PET-MAD-S 1.6 (machine-learned potential) gives BaCdOPo (space group P6₃mc) a minimum optical phonon frequency ω_min at the Γ point (imaginary modes negative) of 33.20 cm-1. DD-RSH-CAM gives Y₆WO₁₂ (space group R-3) a calculated band gap of 6.0 eV. DFT-HSE06 gives ordered In₀.₆Al₀.₄As₀.₆P₀.₄ (space group Cm) a mean atomic volume of 25 A^3/atom. DFT-PBEsol gives Co₂NiCdN (space group P4/mmm) a C13 of 154.5 GPa, a C33 of 331.8 GPa, a C44 of 80.78 GPa, a largest atomic spin magnetic moment of 0.830 Bohr magnetons, a Poisson's ratio (Voigt–Reuss–Hill average) of 0.313 and a vL (polycrystal) of 5.910 km s⁻¹.